Computed values

Within r2SCAN meta-GGA, the (0001) facet of dihafnium sulfide (Hf$_{2}$S) (P6$_{3}$/mmc) is found to have a work function φ of 4.9 eV.
Within r2SCAN meta-GGA, the (130) facet of Zr$_{3}$AlC (Cmcm) is found to have a surface energy σ of 1.9 J/m².
The (210) surface of ErPd2Ge (No. 62) was studied in r2SCAN meta-GGA, where its surface energy σ equals 1.4 J/m².
Ni2Rh3 (C2/m) was studied in r2SCAN meta-GGA, where its formation enthalpy equals 0.0 eV atom⁻¹.